Computed values

HSE06 ΔSCF on r2SCAN+rVV10 geometries gives a surface Hf atom (bonded to 6 O and H; 1.0 Å below the adsorbate-free surface's top heavy atom) beside reacted SiHMe3 (split into C3H9Si (on Hf and O) and H (on Hf)) on bare monoclinic HfO2(001) (coverage 0.95 per nm²) (remark: its lab check passed, but had no case like this; the surface is metastable, as it has a lower form; its calibration, in a metal, may not carry over; other products may be lower; less sure for a transition metal in a compound) a core-level Hf 4f7/2 binding energy (from the vacuum level of the adsorbate-free surface, calibrated to one measured line) of 21.84 eV.